Calculations on tellurium-site bismuth (3-fold site) in CsGdCdTe$_{3}$ (Cmcm) (1/18 substitution) with DFT-PBEsol yield a total spin magnetic moment of the cell of 41 μB and a maximum site-projected spin moment of 6.905 μB. Calculations on selenium-site arsenic in ordered GaTe$_{0.5}$Se$_{0.5}$ (P6$_{3}$mc) (1/8 substitution) with r2SCAN+D3(BJ) (remark: doubtful: the moment doesn't fit the electron count, so bands are partly filled on this k-mesh) yield a total spin magnetic moment of the cell of 0.560 μB and a maximum site-projected spin moment of 0.064 μB. With DFT-r2SCAN, we obtain for a neutral vacancy on the silicon sublattice (next to 3 Ge and 1 Si) in ordered Ge$_{0.25}$Si$_{0.75}$ (P3m1) (36 atoms/cell) (remark: doubtful) a total spin magnetic moment of the cell of 0.500 μB and a maximum site-projected spin moment of 0.152 μB. With DFT-PBE, we obtain for a neutral vacancy on the zinc sublattice in ZnSiN$_{2}$ (P3m1) (36 atoms/cell) (remark: doubtful) a total spin magnetic moment of the cell of 0.222 μB and a maximum site-projected spin moment of 0.050 μB. Calculations on a neutral vacancy on the nitrogen sublattice (next to 2 Si) in Hf$_{3}$Si$_{3}$N$_{8}$ (R3) (28 atoms/cell) with DFT-r2SCAN yield a total spin magnetic moment of the cell of 1 μB and a maximum site-projected spin moment of 0.112 μB. Calculations on As substituting for S in chalcopyrite AgGaS2 (I-42d) (1 in 16) with DFT-PBEsol yield a total spin magnetic moment of the cell of 1 μB and a maximum site-projected spin moment of 0.189 μB. Calculations on a neutral Al vacancy (site 1 of 2) in Al2TaVO8 (Cm) (36-atom cell) with DFT-PBEsol (remark: doubtful) yield a total spin magnetic moment of the cell of 1 μB. Calculations on arsenic-site tellurium (site 4 of 4) in GaAl$_{4}$As$_{4}$Sb (Cm) (1/12 substitution) with PBE+D3(BJ) (remark: doubtful: the moment doesn't fit the electron count, so bands are partly filled on this k-mesh) yield a total spin magnetic moment of the cell of 0.509 μB and a maximum site-projected spin moment of 0.012 μB.